With r²SCAN, we obtain for an In atom (neighbours O at 2.07, 2.13, 2.17, 2.17, 2.46 and 2.61 Å; nearest metal In at 3.27 Å; 4.53 Å from the defect) at interstitial H (charge 0; as H on metal; nearest metals Zn at 1.7 Å, Zn at 1.8 Å, Zn at 3.0 Å, In at 3.6 Å and In at 3.7 Å) in amorphous InGaZnO_x (In/Ga/Zn molar ratio 3/1/2) (remark: a learned potential made the glass; the structure isn't a minimum in HSE06; this method's Ga and In couplings were 30 to 70% too small in two measured radicals; the isotropic part lacks core polarization; this form is never the stable one in HSE06) an isotropic hyperfine interaction with the indium-115 nucleus of -51.6 MHz, a smallest-magnitude eigenvalue of the In-115 hyperfine matrix of -50.1 MHz, an intermediate-magnitude principal value of the ¹¹⁵In hyperfine tensor of -51.7 MHz and an A$_{max}$(¹¹⁵In) (hyperfine principal value of largest magnitude) of -52.8 MHz.
Calculations on Pca2₁ ZrO$_{2}$ with 6.25% La on cation sites, compensated by vacancies on 1.56% of O sites ((111) film at +2% biaxial strain, one quasi-random Zr30La2O63 cell, single domain, axis 1 the long one and 3 along the polarization as counted from fluorite) with PBEsol (remark: not checked against measurements) yield an elastic stiffness constant C$_{11}$ of 260 GPa, an elastic stiffness constant C$_{22}$ of 326 GPa, an elastic stiffness constant C$_{33}$ of 330 GPa, an elastic stiffness constant C$_{23}$ of 105 GPa, an elastic stiffness constant C$_{13}$ of 75 GPa and an elastic stiffness constant C$_{12}$ of 92 GPa.
Calculations on tricarbonyl(1,3-cyclohexadiene)ruthenium adsorbed on a full inhibitor layer of butanethiol (bound by BuSH → C4H9S* + ½ H2; 5.7 per nm²), less one molecule per cell, on bare Ru(0001) (1.57 nm² cell) with r²SCAN+rVV10 (remark: not checked against measurements) yield an energy of molecular adsorption, with negative values meaning bound of -0.49 eV.
With HSE06, we obtain for chromium replacing silicon in β-silicon nitride (P6$_{3}$/m, #176) (net spin 2 μB at charge 0 and 3 μB at charge -1) (remark: such values missed their lab check) a photoluminescence linewidth at 0 K for recombination of a conduction-band electron with the defect in charge state 0 of 0.62 eV and a full width at half maximum of the emission band at 0 K for hole capture at charge -1 of 0.61 eV.
With HSE06 ΔSCF, we obtain for the mean line of the regular O atoms inside the amorphous Al2O3 in a stack of amorphous Al2O3 on amorphous InGaZn4O7 (remark: one small model of the interface; includes this model's interface dipole) an O 1s core-level binding energy referenced to the a-InGaZn$_{4}$O$_{7}$ VBM (calibrated against one experimental line) of 528.43 eV.
Calculations on an m-Hf$_{0.5}$Zr$_{0.5}$O$_{2}$ (001) slab in vacuum (P21/c, 6 cation layers) (Hf and Zr in alternate planes, with 1 NH3 taken up on each face per 27 Å² cell) with r²SCAN+rVV10 (remark: not checked against measurements; sensitive to the arrangement of H) yield a magnitude of the vacuum-level offset between the two faces of 0.15 eV and a ΔIP vs. bare film (bulk VBM reference, mean of both surfaces) of -1.17 eV.
Calculations on an O atom (bonded to 2 Ga; to 2 Ga and 1 Zn without the defect; 2.36 Å from the defect) at an O vacancy holding one H (charge +1; as H on metal; the missing O was bonded to 1 In, 2 Ga and 1 Zn; nearest metals Ga at 1.9 Å, Ga at 2.2 Å, In at 2.3 Å, Zn at 2.5 Å and Ga at 3.0 Å) in amorphous InGaZnO4 of low density (4.75 g/cm³) with LAK on r²SCAN geometries (remark: such values missed their lab check; a learned potential made the glass) yield a C_Q(¹⁷O) of -5.42 MHz.
With transition-state theory on ωB97M-V//r²SCAN+rVV10, we obtain for the reaction butanal → butanal* (bound by its C and its O) on amorphous Al$_{2}$O$_{3}$ film surface with an areal OH density of 7.2/nm² (1.11 nm² cell, gas at 10 Pa) (remark: r2SCAN+rVV10 missed its lab check on sticking probabilities; includes a surface proton's move; one patch of a glass that a learned potential made; the slab has a lower form; with estimated vibrations) a log10 k$_{fwd}$ (k$_{fwd}$ in s⁻¹, adsorbed reactant) at 250 °C of 5.9.